DFT results

crystal, space group, case, functional, result, observed
cubic strontium oxide (SrO), "Pm-3m, No. 221", at a pressure of 10 GPa, r²SCANh, calculated band gap 4.1 eV, "SrO (NaCl type, Fm-3m) at ambient pressure: band gap 6.0 eV (approximate)"
monoclinic BiCs4AsO5, "Cm, No. 8", -, AM05, electron effective mass m* 1.37 m₀, -